* clean (110) facet of W, HfCl4 adsorbed on a full inhibitor layer of methanesulfonic acid (bound by MeSO3H → CH3SO3* + ½ H2; 6.1 per nm²), surface cell area 1.48 nm², p = 10 Pa: transition-state theory on optB88-vdW//r2SCAN+rVV10 (remark: not checked against measurements; with estimated vibrations) log₁₀ of the equilibrium fractional surface coverage of the undissociated molecule at 250 °C, reactions excluded -3.9
* clean (111) facet of Cu, tricarbonyl(2,3-dimethylbutadiene)ruthenium adsorbed on a full inhibitor layer of acetic acid (bound by AcOH → C2H3O2* + ½ H2; 6.7 per nm²), surface cell area 1.48 nm², p = 10 Pa: transition-state theory on optB88-vdW//r2SCAN+rVV10 (remark: not checked against measurements; with estimated vibrations) log₁₀ of the equilibrium fractional surface coverage of the undissociated molecule at 250 °C, reactions excluded -10.0
* a-SiO<sub>2</sub> with an OH site density of 4.1 sites/nm², triethylaluminium adsorbed on a full inhibitor layer of (dimethylamino)trimethylsilane (bound by SiMe3(NMe2) + H* → SiC3H9* + C2H7N; 2.8 per nm²), surface cell area 1.45 nm², p = 10 Pa: transition-state theory on r2SCAN+rVV10 (remark: not checked against measurements; one patch of a glass that a learned potential made; the slab has a lower form; with estimated vibrations) log₁₀ of the equilibrium fractional surface coverage of the undissociated molecule at 250 °C, reactions excluded -7.5
* a-Al<sub>2</sub>O<sub>3</sub> with an OH site density of 7.2 sites/nm², bis(cyclopentadienyl)ruthenium adsorbed, surface cell area 1.11 nm², p = 10 Pa: transition-state theory on r2SCAN+rVV10 (remark: not checked against measurements; one patch of a glass that a learned potential made; the slab has a lower form) log₁₀ of the equilibrium fractional surface coverage of the undissociated molecule at 250 °C, reactions excluded -4.7
* bare Ru(0001), tricarbonyl(1,3-cyclohexadiene)ruthenium adsorbed on a full inhibitor layer of bis(dimethylamino)dimethylsilane (bound by SiMe2(NMe2)2 → SiC6H17N2* + ½ H2; 1.9 per nm²), 1.57 nm² cell, gas at 10 Pa: transition-state theory on r2SCAN+rVV10 (remark: not checked against measurements; it binds more strongly between the inhibitors; with estimated vibrations) log₁₀ of the equilibrium fractional surface coverage of the undissociated molecule at 250 °C, reactions excluded -9.3
* bare TiN(100), H2O adsorbed on a full inhibitor layer of acetylacetone (enol) (bound by Hacac → C5H7O2* + ½ H2; 3.4 per nm²), 1.78 nm² cell, gas at 10 Pa: transition-state theory on r2SCAN+rVV10 (remark: this method missed its lab check on layers' densities and losses) log₁₀ of the equilibrium fractional surface coverage of the undissociated molecule at 250 °C, reactions excluded -1.9
* amorphous Si3N4 with 4.3 NH2 and 4.3 NH per nm², carrying the product of N-H* + Mo(NtBu)2(NMe2)2 → N-Mo(NtBu)2(NMe2)* + HNMe2, H2 adsorbed, surface cell area 2.33 nm², p = 10 Pa: transition-state theory on r2SCAN+rVV10 (remark: not checked against measurements; one patch of a glass that a learned potential made; the slab has a lower form) log₁₀ of the equilibrium fractional surface coverage of the undissociated molecule at 250 °C, reactions excluded -7.7
* clean (110) facet of Mo, MoO2Cl2 adsorbed on a full inhibitor layer of hexafluoroacetylacetone (enol) (bound by Hhfac → C5HO2F6* + ½ H2; 2.6 per nm²), surface cell area 1.54 nm², p = 10 Pa: transition-state theory on rev-vdW-DF2//r2SCAN+rVV10 (remark: not checked against measurements; it binds more strongly between the inhibitors; with estimated vibrations) log₁₀ of the equilibrium fractional surface coverage of the undissociated molecule at 400 °C, reactions excluded -11.2